[DFT-r2SCAN] Nb11W5 (space group #221): mean density of states in a window of roughly ±0.4 eV centred on E_F = 0.975 states/eV per atom
[DFT-r2SCAN] MnP-type PdSi, In atom occupying a Si lattice site, 1 in 16: mean density of states in a window of roughly ±0.4 eV centred on E_F = 0.252 states/eV per atom
[DFT-PBEsol] Sc2IrBiO8 (space group #65), neutral interstitial F atom, 24-atom cell (remark: not the ground state; doubtful: the moment doesn't fit the electron count, so bands are partly filled on this k-mesh): mean density of states in a window of roughly ±0.4 eV centred on E_F = 0.291 states/eV per atom, spin polarization near E_F = 18.63 %, total spin moment m_s of the cell = 2.858 μB, highest spin magnetic moment among all atomic sites = 0.592 μB
[DFT-r2SCAN] K2OsBr6 (space group #87), vanadium atom occupying an Os lattice site, 1 in 4: mean density of states in a window of roughly ±0.4 eV centred on E_F = 0.343 states/eV per atom, spin polarization near E_F = -58.93 %, total spin moment m_s of the cell = 8.851 μB, highest spin magnetic moment among all atomic sites = 1.865 μB
[DFT-PBEsol] V3Mn2Co (space group P4/mmm), neutral Mn-on-Co antisite, 24-atom cell: mean density of states in a window of roughly ±0.4 eV centred on E_F = 0.741 states/eV per atom, spin polarization near E_F = 22.70 %, total spin moment m_s of the cell = 4.443 μB, highest spin magnetic moment among all atomic sites = 1.077 μB
[DFT-PBEsol] MnCo3Ga2 (space group #65), neutral vacancy on the Co sublattice (14-fold site), 24-atom cell: mean density of states in a window of roughly ±0.4 eV centred on E_F = 0.721 states/eV per atom, spin polarization near E_F = 27.80 %, total spin moment m_s of the cell = 16.31 μB, highest spin magnetic moment among all atomic sites = 2.946 μB
[DFT-r2SCAN] TiAl2 (space group #141), Hg atom occupying an Al lattice site (next to 6 Al and 6 Ti), 1 in 16: mean density of states in a window of roughly ±0.4 eV centred on E_F = 0.427 states/eV per atom
[DFT-r2SCAN] EuTa2O6 (space group #123), neutral interstitial Li atom, 36-atom cell: mean density of states in a window of roughly ±0.4 eV centred on E_F = 0.714 states/eV per atom, spin polarization near E_F = 80.96 %, total spin moment m_s of the cell = 27.7 μB, highest spin magnetic moment among all atomic sites = 6.769 μB
[DFT-PBEsol] Ni3Cu (space group #25): mean density of states in a window of roughly ±0.4 eV centred on E_F = 1.458 states/eV per atom, spin polarization near E_F = -53.64 %, highest spin magnetic moment among all atomic sites = 0.555 μB
[optB86b-vdW] InNiGe (space group F-43m), neutral Ge-on-In antisite, 24-atom cell: mean density of states in a window of roughly ±0.4 eV centred on E_F = 0.384 states/eV per atom
[DFT-r2SCAN] Ca2MnBiO6 (space group #12): mean density of states in a window of roughly ±0.4 eV centred on E_F = 0.174 states/eV per atom, spin polarization near E_F = 3.62 %, highest spin magnetic moment among all atomic sites = 2.931 μB
[DFT-PBEsol] La2AgCu (space group Pmn21): mean density of states in a window of roughly ±0.4 eV centred on E_F = 0.968 states/eV per atom